DFT results

1. Na2ThAg2Se4 in C2/m, Cd substituting for Na, 1 in 8: PBEsol (remark: doubtful) net spin moment of the cell 0.332 μB, largest spin moment on one atom 0.079 μB
2. RhPdCuIn in F-43m, neutral missing palladium atom, 32 atoms per supercell, pure elements as reference: r²SCAN defect formation energy 1.3 eV
3. Cs2TaBr4I2 in I4/mmm: r²SCAN volume 39 Å³ per atom
4. (001)-oriented Hf2Ni3Cu4 surface in C2/m, 6.0 Å thick film: r²SCAN mean distance to the nearest neighbour 2.502 Å, distance between the film's outermost nuclei 4.126 Å, shortest distance between two atoms 2.360 Å